DFT results

1. ordered Mg0.5Zn0.5O (P3m1), neutral Mg self-interstitial (Mg_i), 36-atom cell: PBE+D3 calculated widest band gap in the vicinity of the Fermi level 0.731 eV, calculated HOMO-LUMO energy gap ΔE_HL 0.731 eV; vs experiment: Mg0.5Zn0.5O (alloy): band gap = 4.5 eV (film)
2. Zn4SSeTe2 (P3m1): HSE06@PBE calculated widest band gap in the vicinity of the Fermi level 1.147 eV, calculated HOMO-LUMO energy gap ΔE_HL 1.147 eV
3. SnPt2S6 (P-3m1), neutral S-on-Sn antisite, 36-atom cell: r2SCAN+D3(BJ)-ATM (remark: doubtful: it relaxed to a cell whose proportions differ from the given one's by over 8%) calculated widest band gap in the vicinity of the Fermi level 0.833 eV, calculated HOMO-LUMO energy gap ΔE_HL 0.833 eV
4. beta-silicon nitride: DFT-LDA calculated widest band gap in the vicinity of the Fermi level 4.142 eV, calculated HOMO-LUMO energy gap ΔE_HL 4.142 eV; vs experiment: Si3N4 (amorphous): band gap = 5.0 eV (approximate value)
5. ordered In0.25Ga0.75Se0.75S0.25 (P3m1), Al dopant on a Ga site (Al_Ga) (site 1 of 3), 1 in 12: rev-vdW-DF2 calculated widest band gap in the vicinity of the Fermi level 0.537 eV, calculated HOMO-LUMO energy gap ΔE_HL 0.537 eV
6. ordered Sn0.2Si0.8C (I-4m2), neutral Si-on-C antisite defect (Si_C) (site 2 of 3), 50-atom cell: HSE06@PBE calculated widest band gap in the vicinity of the Fermi level 1.765 eV, calculated HOMO-LUMO energy gap ΔE_HL 1.765 eV
7. Mg4Zn2O5Cl (Cm), close pair: SCAN (remark: doubtful: the cells may differ in a second way, such as a distortion that only some of them made, so their differences needn't come from the stated change) calculated widest band gap in the vicinity of the Fermi level 2.442 eV, calculated HOMO-LUMO energy gap ΔE_HL 2.442 eV
8. Hg2ZnTeS2 (Cm), neutral Te-on-Zn antisite defect (Te_Zn), 30-atom cell: HSE06+D3(BJ) (remark: doubtful) calculated widest band gap in the vicinity of the Fermi level 0.593 eV
9. ordered Sn1.5Ge1.5N4 (R-3m), neutral Sn monovacancy (V_Sn), 28-atom cell: mBJ calculated widest band gap in the vicinity of the Fermi level 0.239 eV, calculated HOMO-LUMO energy gap ΔE_HL 0.239 eV
10. Sn2SiGeO8 (Immm), neutral O vacancy (next to 1 Ge, 1 Si and 1 Sn), 24-atom cell: r2SCAN meta-GGA calculated widest band gap in the vicinity of the Fermi level 2.170 eV, calculated HOMO-LUMO energy gap ΔE_HL 2.170 eV
11. ordered Hf0.25Ti0.75O2 (C222), vanadium dopant on a Ti site (site 2 of 2), 1 in 9: DFT-LDA calculated widest band gap in the vicinity of the Fermi level 2.082 eV, calculated HOMO-LUMO energy gap ΔE_HL 0.000 eV
12. wurtzite aluminum phosphide: r2SCAN meta-GGA calculated widest band gap in the vicinity of the Fermi level 2.303 eV, calculated HOMO-LUMO energy gap ΔE_HL 2.303 eV; vs experiment: AlP (phase not stated): band gap = 2.5 eV (rounded value)